monoclinic Ag2 Al5 Cu3 (space group C2/m) | PBEsol | volume per atom 15.0 Å³ per atom
hexagonal ordered Hf0.5Zr0.5 (space group P-6m2), v_Zr⁰, Zr-rich case, periodic cell with 36 atoms | PBE | E_f 2.12 eV